## C vacancy near the SiO₂/4H-SiC(11-20) interface, 4H-SiC region, 5.3 Å from interface no. 1, 4 Si in the site's first coordination shell
r2SCAN meta-GGA results
remark: one site in one model; the same calculation in HSE06 missed its lab check
ε(+2/+1) − E_VBM, 4H-SiC: 1.10 eV
ε(+1/0) − E_VBM, 4H-SiC: 1.31 eV
ε(0/-2) − E_VBM, 4H-SiC: 2.39 eV